crystal; space group; functional; result
sinoite (disilicon dinitride oxide); -; derived from first-order quasi-harmonic phonons in HSE06 (with r2SCAN's k-mesh correction); thermoelastic relaxation strength at 300 K by HSE06 0.13 parts per thousand
cubic Bi4Pt4O13; F-43m; r2SCAN meta-GGA; "density 10.98 g/cm³; energy above competing phases 83 meV/atom; cohesive energy 4.18 eV/atom; states at Fermi level 0.11 per eV per atom"